Computed values

Q: What does DFT-LDA give for MgHgF4 in Cmmm (+1.6% biaxial strain in the (100) plane, other dimensions held)?
A: The energy relative to the unstrained cell is 4.611 meV/atom and the mean in-plane stress, positive in tension is 4.032 GPa.

Q: What does r2SCAN meta-GGA give for MoReO6 in P4/nmm (-4.5% (001) biaxial strain) (remark: doubtful)?
A: The energy relative to the unstrained cell is 62.85 meV/atom.

Task: estimate the PET-OMat-S (machine-learned potential) result for TaPb2FeO6 in Fm-3m (+2% (111) biaxial strain).
Answer: energy relative to the unstrained cell 4.540 meV/atom and mean in-plane stress, positive in tension 2.696 GPa

Q: What does PET-OMAD-S (machine-learned potential) give for orthorhombic PtSi in Pnma (+3% biaxial strain in the (001) plane, other dimensions held)?
A: The energy relative to the unstrained cell is 31.21 meV/atom and the mean in-plane stress, positive in tension is 10.30 GPa.

Task: estimate the r2SCAN+D3(BJ) result for Mo2W2S5Se3 in P3m1 (+3.6% (0001) biaxial strain).
Answer: energy relative to the unstrained cell 38.80 meV/atom and mean in-plane stress, positive in tension 8.613 GPa

Q: What does rigid-ion Morse (force field) give for TiSiO4 in Cmmm (-0.75% (010) biaxial strain)?
A: The energy relative to the unstrained cell is 2.218 meV/atom and the mean in-plane stress, positive in tension is -5.119 GPa.

Q: What does PET-OMAD-S (machine-learned potential) give for AlGa2InSb4 in R3m (+2% (11-20) biaxial strain, out-of-plane dimension fixed)?
A: The energy relative to the unstrained cell is 8.150 meV/atom and the mean in-plane stress, positive in tension is 2.066 GPa.

Task: estimate the DFT (PBE) result for Al2Co4NbTi in P-4m2 (+1% (001) biaxial strain, out-of-plane dimension fixed).
Answer: energy relative to the unstrained cell 3.042 meV/atom and mean in-plane stress, positive in tension 3.906 GPa

Task: estimate the PET-MAD-S 1.6 (machine-learned potential) result for calcite-type ZnCO3 (under uniaxial strain of +0.5% in the [1-100] direction).
Answer: energy relative to the unstrained cell 0.123 meV/atom and uniaxial stress, positive in tension 0.880 GPa

Q: What does r2SCAN meta-GGA give for Ge2Sb2Se2Te3 in Cm (+1% uniaxial strain along [100])?
A: The energy relative to the unstrained cell is 0.316 meV/atom and the uniaxial stress, positive in tension is 0.396 GPa.

Task: estimate the EAM (force field) result for AuPt in R-3m (+1.6% (0001) biaxial strain).
Answer: energy relative to the unstrained cell 6.768 meV/atom and mean in-plane stress, positive in tension 3.827 GPa

Task: estimate the DFT (PBEsol) result for GeSi3O8 in Cmmm (+1% (001) biaxial strain).
Answer: energy relative to the unstrained cell 2.163 meV/atom and mean in-plane stress, positive in tension 4.564 GPa

Task: estimate the DFT (PBE) result for Nb2O5 in Pbam (-1.5% (001) biaxial strain).
Answer: energy relative to the unstrained cell 1.996 meV/atom and mean in-plane stress, positive in tension -1.156 GPa

Q: What does GFN1-xTB (tight binding) give for In4Ga3AlN8 in P-4 (+3% biaxial strain in the (001) plane, other dimensions held)?
A: The energy relative to the unstrained cell is 15.09 meV/atom and the mean in-plane stress, positive in tension is 5.110 GPa.

Q: What does r2SCAN meta-GGA give for AlTi3C2 MAX phase (-1% (0001) biaxial strain)?
A: The energy relative to the unstrained cell is 3.498 meV/atom and the mean in-plane stress, positive in tension is -4.390 GPa.

Q: What does PET-OMat-S (machine-learned potential) give for a 2D sheet of VHf2Se6 (biaxially strained in plane by +0.5%)?
A: The energy relative to the unstrained cell is 0.431 meV/atom and the mean in-plane stress, positive in tension is 0.356 N/m.

Task: estimate the MACE-MPA-0+D3(BJ) (machine-learned potential) result for 1T-SnSe2 in P-3m1 (under uniaxial strain of -1.5% in the [0001] direction).
Answer: energy relative to the unstrained cell 0.400 meV/atom and uniaxial stress, positive in tension -0.330 GPa

Q: What does Stillinger-Weber (force field) give for ZnSe (under uniaxial strain of -1% in the [111] direction)?
A: The energy relative to the unstrained cell is 0.548 meV/atom and the uniaxial stress, positive in tension is -0.764 GPa.

Task: estimate the PET-OMat-S (machine-learned potential) result for Zr6FeTe2 in P-62m (+3% biaxial strain in the (0001) plane).
Answer: energy relative to the unstrained cell 19.70 meV/atom and mean in-plane stress, positive in tension 5.216 GPa

Task: estimate the PET-OMAD-S+D3(BJ) (machine-learned potential) result for SbSI in Pnma (uniaxial [001] strain of +2.25%, laterally clamped).
Answer: energy relative to the unstrained cell 1.548 meV/atom and uniaxial stress, positive in tension 0.812 GPa

Task: estimate the PBE+D3(BJ) result for Sb2Se3 in Pnma (+0.75% (100) biaxial strain).
Answer: energy relative to the unstrained cell 0.717 meV/atom and mean in-plane stress, positive in tension 0.603 GPa

Task: estimate the DFT-LDA result for Ag5AuIn2 in C222 (+1.6% uniaxial strain along [010]) (remark: doubtful).
Answer: energy relative to the unstrained cell 0.959 meV/atom

Q: What does SevenNet-0+D3(BJ) (machine-learned potential) give for Mo2Se3Te in P3m1 (-0.5% uniaxial strain along [11-20])?
A: The energy relative to the unstrained cell is 0.144 meV/atom and the uniaxial stress, positive in tension is -0.437 GPa.

Task: estimate the PBE+D3(BJ) result for MoWS3Te in P3m1 (+3% (0001) biaxial strain).
Answer: energy relative to the unstrained cell 23.78 meV/atom and mean in-plane stress, positive in tension 6.563 GPa

Task: estimate the PET-MAD-S 1.6 (machine-learned potential) result for NbTaK2O6 in Amm2 (+0.75% (001) biaxial strain).
Answer: energy relative to the unstrained cell 1.504 meV/atom and mean in-plane stress, positive in tension 2.474 GPa

Q: What does DFT (PBEsol) give for HgCd4Se5 in P3m1 (+2.4% (0001) biaxial strain, out-of-plane dimension fixed)?
A: The energy relative to the unstrained cell is 10.47 meV/atom and the mean in-plane stress, positive in tension is 2.535 GPa.

Task: estimate the PET-MAD-S 1.6 (machine-learned potential) result for SnSi3 in P3m1 (under uniaxial strain of +2.4% in the [1-100] direction).
Answer: energy relative to the unstrained cell 4.333 meV/atom and uniaxial stress, positive in tension 2.508 GPa

Task: estimate the r2SCAN meta-GGA result for Cd4Hg2SeS5 in P3m1 (+4.5% biaxial strain in the (11-20) plane).
Answer: energy relative to the unstrained cell 28.20 meV/atom and mean in-plane stress, positive in tension 3.847 GPa

Q: What does DFT (PBE) give for WSnO5 in Pmc21 (+1.6% (100) biaxial strain, out-of-plane dimension fixed)?
A: The energy relative to the unstrained cell is -0.107 meV/atom and the mean in-plane stress, positive in tension is 0.247 GPa.

Q: What does DFT (PBE) give for GaAlAsSb in P3m1 (+1% uniaxial strain along [1-100], other dimensions held)?
A: The energy relative to the unstrained cell is 0.734 meV/atom and the uniaxial stress, positive in tension is 0.938 GPa.

Q: What does PET-OMAD-S (machine-learned potential) give for a 2D sheet of Bi3Sb3Se2STe6 (+4.5% in-plane uniaxial strain perpendicular to the shortest lattice vector)?
A: The energy relative to the unstrained cell is 6.875 meV/atom and the uniaxial stress, positive in tension is 1.601 N/m.

Task: estimate the GFN1-xTB (tight binding) result for GaAlAs2 in C222 (+3% biaxial strain in the (010) plane, other dimensions held).
Answer: energy relative to the unstrained cell 15.52 meV/atom and mean in-plane stress, positive in tension 3.347 GPa